Calculated properties

Compound & Symmetry & Theory & Average volume per atom [Å³/atom] \\
\hline
Os4PrP12 & Im-3 & r2SCAN & 16 \\
RhNiFeTa & Pmmm & r2SCAN & 13 \\
InPd3Zr8 & P4/mmm & r2SCAN & 21 \\
MoAlIn2O6 & R3 & r²SCAN+U & 11 \\